According to hybrid DFT (HSE06), K on Zn's site in wurtzite ZnO (P63mc) (charge 0, spin 1/2, about Cs symmetry, nucleus: Zn with 4 O at 1.95 to 1.98 Å, 4.67 Å from the atom with the most spin, mean of 2 alike) (remark: the isotropic part lacks core polarization) has a principal component of A(⁶⁷Zn) with the smallest absolute value of -1.25 MHz, a ⁶⁷Zn HFC tensor eigenvalue of intermediate magnitude of -2.59 MHz and a ⁶⁷Zn A-tensor principal value (largest by magnitude) of -2.90 MHz.

According to hybrid DFT (HSE06), C on O's site next to Zn on Al's site in alpha-Al2O3 (R-3c) (charge 0, spin 1/2, about C1 symmetry, nucleus: Zn with 4 O at 1.93 to 2.11 Å, part of the defect, 2.46 Å from the atom with the most spin) (remark: this charge is never the stable one; the isotropic part lacks core polarization) has a principal component of A(⁶⁷Zn) with the smallest absolute value of -3.64 MHz, a ⁶⁷Zn HFC tensor eigenvalue of intermediate magnitude of -4.85 MHz and a ⁶⁷Zn A-tensor principal value (largest by magnitude) of 6.25 MHz.

At the hybrid DFT (HSE06) level, Pt on Si's site next to Zn on Si's site in diamond cubic Si (Fd-3m) (charge -1, spin 1/2, about Cs symmetry, nucleus: Zn with 3 Si at 2.35 to 2.37 Å and 1 Pt at 2.54 Å, part of the defect, 2.54 Å from the atom with the most spin) (remark: sensitive to the k-mesh; rough, as it's sensitive to the k-mesh; the isotropic part lacks core polarization) shows a principal component of A(⁶⁷Zn) with the smallest absolute value of -6.26 MHz, a ⁶⁷Zn HFC tensor eigenvalue of intermediate magnitude of -11.7 MHz and a ⁶⁷Zn A-tensor principal value (largest by magnitude) of -13.5 MHz.

According to hybrid DFT (HSE06), a complex of a tungsten-for-indium substitution and a zinc antisite on the gallium site (WIn–ZnGa) in InGaZnO<sub>4</sub> (IGZO) (P2/m) (Ga and Zn ordered in rows, charge +1, spin 1/2, on the In site with 6 O at a mean 2.19 Å, about C1 symmetry, nucleus: Zn with 5 O at 1.96 to 2.25 Å, part of the defect, 3.68 Å from the atom with the most spin) (remark: the isotropic part lacks core polarization) has a principal component of A(⁶⁷Zn) with the smallest absolute value of 1.08 MHz, a ⁶⁷Zn HFC tensor eigenvalue of intermediate magnitude of 1.17 MHz and a ⁶⁷Zn A-tensor principal value (largest by magnitude) of 1.34 MHz.